DFT results

Compound, Symmetry, Case, Method, Remark, Result
bimolecular gas-phase insertion step SiHCl + HfF4 → Hf(SiHClF)F3, -, -, ωB97X-D3(BJ), -, "entropy of the singlet transition state for step 2 of 2 relative to the separated reactants at 298 K and 1 bar -155.8 J/(mol K); ZPE contribution to ΔH‡ referenced to infinitely separated reactants (singlet channel, step 2 of 2) 9.6 kJ/mol"
clean Ni(111), -, "ordered monolayer of the carboxylic acid C13H26O2 (R-COOH → RCOO* + ½ H2, R = dodecyl), grafting density 3.85 molecules/nm², 1 per simulation cell", r2SCAN+rVV10 on rev-vdW-DF2 geometries, not checked against measurements; uncertain by about 0.2 μB, change in spin moment of the ferromagnetic slab upon adsorption 0.2 μB per molecule
amorphous Ga-Zn mixed oxide with a molar Ga-to-Zn ratio of 1:5, -, "Ga atom (bonded to 4 O at 1.82 to 1.85 Å), sample 3, generated by quenching, no defect introduced", HSE06 on r2SCAN geometries, such values missed their lab check; a learned potential made the glass, C_Q (e²qQ/h) of ⁷¹Ga -7.9 MHz
cluster of 5 Sn atoms on a MoTe2 monolayer, -, "lowest-energy structure found, unreacted with the surface", r2SCAN+rVV10, this method missed its lab check, "island binding energy per atom with respect to well-separated adatoms (> 0 if bound) 1.46 eV; adatom detachment energy (one atom, final state an isolated adatom) 1.96 eV; binding energy per atom relative to free atoms (positive = bound) 2.66 eV; splitting energy into 3-atom + 2-atom adsorbed clusters 2.25 eV"
Si, "Fd-3m, #227", "Au on Si's site at the 90° Shockley partial, Burgers vector 1/6⟨112⟩, line along ⟨110⟩, glide plane (111), core structure: glide set, with the single-period reconstruction, one defect per 15.4 Å of line", HSE06 on r2SCAN geometries, the same calculation in r2SCAN missed its lab check, binding energy to the dislocation in charge state +1 (positive = attractive) 1.62 eV; binding energy to the dislocation in charge state -1 (positive = attractive) 1.68 eV
zinc-blende GeSi, -, "Rh(Ge) center, ordered model, q = 0, 1 unpaired electron(s), 1×10²⁰ cm⁻³ defects, T = 300 K, RTA", r2SCAN + T-matrix and Boltzmann transport, "this method missed its lab check; leaves out scattering by the defect's spin or reorientation; rough, as its electronic state depends on the k-points; the real, disordered material conducts heat much less well", frequency up to which the spectral thermal conductivity integrates to 50% of κ_lat 2.8 THz; mean free path below which phonons carry 50% of the heat 83 nm
HfZrO4, Pc, "Rh on Hf's site, net spin 1 μB at charge -2 and 0 μB at charge -3, in a metastable form at charge -3", HSE, -, mass-weighted displacement ΔQ between charge states -2 and -3 4.10 amu^½ Å; maximum atomic displacement between charge states -2 and -3 0.61 Å
amorphous In-Ga mixed oxide with a molar In-to-Ga ratio of 1:1, -, "O atom (bonded to 2 In and 1 Ga; 2.44 Å from the defect) at interstitial H (charge -1; as a hydroxyl; nearest metals In at 2.5 Å, In at 2.5 Å, In at 2.6 Å, In at 2.8 Å and Ga at 3.0 Å)", r²SCAN, "such values missed their lab check; a learned potential made the glass; metals trap two of the electrons, and in HSE06 such forms are almost never as stable as charge +1; includes a lasting rearrangement of the glass", NQCC C_Q for ¹⁷O 4.28 MHz; quadrupolar asymmetry 0.78
MgZn7Se8, "F-43m, #216", "Sr(Mg) center, ordered phase of the alloy", r²SCAN, -, strontium Bader net charge at a total defect charge of 0 1.48 e
the aqueous cleavage of the Si-H bond of Si(OSiH3)(SiH3)2-H (a cluster model of silicon's native oxide) by NH2O⁻, -, "3 further explicit waters, etchant at 1 mol/L, an alternative to the lowest path found, associative path", PBE0-D3(BJ)/SMD//B3LYP-D4, this method missed its lab check, ΔG‡ at 25 °C (maximum rise in G from the reactants or any prior minimum) 64.0 kJ/mol
Sn, "I41/amd, #141", "white-tin-type structure, (110)[001] shear, other stresses relaxed", RPBE, "so low a stress is rough, and there may be a later peak", true (Cauchy) shear stress when sheared by 1.4% 0.26 GPa; true (Cauchy) shear stress when sheared by 3.5% 0.62 GPa; true (Cauchy) shear stress when sheared by 7% 1.11 GPa
an O vacancy with added NH near the interface of SiO2 on Si(001) (model 2), -, 0.2 Å into the amorphous SiO2 from interface 1, HSE, one site in one model; the passivant doesn't stay bonded at the defect, "spin-only total magnetic moment of the supercell, charge state -2 0.00 μ_B"
the reaction Rh(hfac)(CO)2* → Rh(hfac)(CO)* + CO* on Rh(111) precovered with 0.6 hfac per nm², -, "1.57 nm² cell, hfac: hexafluoroacetylacetonate", harmonic transition-state theory on optB88-vdW//rev-vdW-DF2, "the same calculation in rev-vdW-DF2 missed its lab check on clean surfaces' barriers; may be too fast, as any rise to the separated fragments isn't counted", "log10(k1/s⁻¹), forward step, T = 200 °C 9.6; log10(k1/s⁻¹), forward step, T = 300 °C 10.3; log10(k1/s⁻¹), forward step, T = 400 °C 10.8; log10 of the reactive uptake coefficient at 300 °C, excluding site blocking by the layer 0.0"
aqueous cleavage of the Sn-O bond of Sn(CH3)(OH)2-OSn(OH)2CH3 (a cluster model of a tin-oxo resist) by two HF, -, "3 additional explicit water molecules, 1 M preassociated etchant, incoming ligand binds to the metal first", ωB97M-V/C-PCM//B3LYP-D4, "this method missed its lab check; includes the metal's uptake of water; the metal may hold too few waters; forms with a further bridge, which can be much lower, were left out", "free energy of TS1 (Sn–F formation with H transfer) relative to the isolated reactants at 25 °C -23.3 kJ/mol; ΔG of the first intermediate (bond unbroken, new non-aqua ligand on the metal) vs. separated reactants at 25 °C -77.0 kJ/mol; Gibbs free energy ΔG at 25 °C of the second transition state, in which the Sn–F bond forms and hydrogen is transferred, referenced to infinitely separated reactants -65.7 kJ/mol; G_rel of intermediate 2 after coordination of a new non-water ligand to the metal and before bond cleavage (25 °C, reference: separated reactants) -105.4 kJ/mol; ΔG(separated reactants → Sn-O cleavage TS3) at 25 °C -61.5 kJ/mol"
V2AlC, "P63/mmc, #194", Be(Al) center, PBEsol on r2SCAN geometries, not checked against measurements, "Be impurity formation energy, referenced to bulk Be and bulk Al 1.00 eV"
amorphous Ga-Zn mixed oxide with a molar Ga-to-Zn ratio of 1:1, -, "Ga atom (bonded to 4 O; 3.97 Å from the defect) at interstitial H (charge +1; as a hydroxyl; nearest metals Ga at 2.4 Å, Zn at 2.6 Å, Zn at 2.6 Å, Ga at 2.6 Å and Zn at 2.7 Å)", r²SCAN, such values missed their lab check; a learned potential made the glass, C_Q (e²qQ/h) of ⁷¹Ga -6.0 MHz; quadrupolar asymmetry 0.78